Relaxed structures from a DFT study of the aqueous cleavage of the Si-Si bond of Si(OH)3-SiH2SiH3 (a cluster model of silicon) by F⁻; 3 further explicit waters

They can include metastable forms and fragments. Learned potentials proposed many of the starting structures.

The reactants' complex (1 F, 14 H, 6 O and 3 Si atoms, charge -1, singlet), relaxed in B3LYP-D4 in a continuum of water:
24
pbc="F F F"
O 1.032 0.677 -2.385
Si 0.844 0.497 -0.759
O 0.868 -1.124 -0.452
O -0.557 1.16 -0.216
Si 2.581 1.566 0.382
Si 2.266 1.159 2.673
F -2.611 0.175 -1.359
O -0.619 -1.964 1.633
O -1.28 -0.16 -3.556
O -2.934 -1.838 0.225
H 0.257 0.359 -2.925
H 0.374 -1.439 0.352
H -1.408 0.809 -0.628
H 3.904 1.02 -0.031
H 2.596 3.036 0.138
H 0.971 1.738 3.121
H 3.35 1.746 3.506
H 2.228 -0.306 2.926
H -0.631 -1.291 2.33
H -1.51 -1.903 1.196
H -1.86 -0.079 -2.745
H -1.265 -1.106 -3.766
H -3.744 -1.679 0.733
H -2.851 -1.054 -0.393

The products' complex (1 F, 14 H, 6 O and 3 Si atoms, charge -1, singlet), relaxed in B3LYP-D4 in a continuum of water:
24
pbc="F F F"
O 1.558 2.15 -0.784
Si 1.81 0.533 -0.783
O 1.45 -0.249 0.536
O 1.091 -0.026 -2.166
Si -2.297 0.234 -1.133
Si -1.708 -1.926 -0.431
F 3.413 0.406 -1.102
O -0.031 3.129 1.189
O 1.957 -2.823 0.847
O -0.109 0.698 2.39
H 0.962 2.528 -0.087
H 0.475 0.292 1.669
H 1 -0.986 -2.246
H -3.665 0.548 -0.636
H -2.322 0.306 -2.618
H -2.834 -2.853 -0.733
H -1.464 -1.959 1.034
H -0.503 -2.425 -1.138
H -0.903 3.345 0.827
H 2.835 -2.867 1.253
H -0.164 2.281 1.689
H 1.78 -1.843 0.724
H -1.371 1.268 -0.616
H -0.96 0.242 2.316

An intermediate (1 F, 14 H, 6 O and 3 Si atoms, charge -1, singlet), relaxed in B3LYP-D4 in a continuum of water:
24
pbc="F F F"
O 1.087 -1.238 1.481
Si 1.246 -0.851 -0.164
O -0.38 -1.468 -0.502
O 1.951 -2.033 -1.139
Si 0.678 1.292 -0.957
Si 0.357 2.737 0.866
F 2.851 -0.163 0.178
O -1.231 -0.544 2.867
O -1.227 -1.423 -3.112
O -2.643 -0.268 0.424
H 1.875 -1.01 1.997
H -0.519 -2.387 -0.221
H 2.917 -1.97 -1.165
H 1.771 1.878 -1.788
H -0.563 1.364 -1.785
H 1.484 2.626 1.833
H -0.895 2.402 1.596
H 0.262 4.167 0.456
H -1.834 -0.362 2.116
H -0.393 -0.798 2.419
H -1.369 -0.486 -3.311
H -0.911 -1.428 -2.175
H -1.825 -0.666 0.028
H -2.691 0.628 0.059

An intermediate (1 F, 14 H, 6 O and 3 Si atoms, charge -1, singlet), relaxed in B3LYP-D4 in a continuum of water:
24
pbc="F F F"
O 1.4 2.473 -1.223
Si -0.078 2.485 -0.551
O -1.232 1.7 -1.383
O 0.003 2.035 1.003
Si 2.458 -0.626 -1.071
Si 2.123 -1.489 1.105
F -0.542 4.03 -0.638
O -2.094 0.862 2.119
O -2.139 -1.561 0.876
O -1.094 -0.991 -1.627
H 1.85 1.565 -1.232
H -1.179 0.716 -1.489
H -0.805 1.623 1.429
H 3.755 -1.357 -1.383
H 1.529 -1.627 -1.772
H 2.333 -2.956 1.347
H 0.734 -1.23 1.599
H 3.011 -0.823 2.113
H -2.926 1.316 1.914
H -2.161 -0.021 1.668
H -1.468 -2.085 1.341
H -1.757 -1.413 -0.02
H -0.159 -1.264 -1.734
H -1.56 -1.362 -2.393

A reactant or product on its own (8 H, 3 O and 3 Si atoms, singlet), relaxed in B3LYP-D4 in a continuum of water:
14
pbc="F F F"
O 2.18 -1.442 1.028
Si 0.736 -1.077 0.314
O 0.755 -1.881 -1.124
O -0.55 -1.657 1.159
Si 0.355 1.218 0.075
Si -1.816 1.58 -0.737
H 2.415 -1.001 1.859
H 1.518 -1.772 -1.714
H -0.587 -2.6 1.388
H 0.531 1.905 1.384
H 1.355 1.771 -0.88
H -2.069 3.025 -0.982
H -2.816 1.085 0.245
H -2.006 0.845 -2.016
